According to DFT (r2SCAN), F_O in a-InGaZnO$_{4}$ (at the oxygen site bound to gallium at 1.89 and 1.89 Å and to indium at 2.20 Å before defect formation) (remark: a learned potential made the glass; not checked against measurements; one site in one model) has a (+/-) CTL below the CBM of -0.85 eV.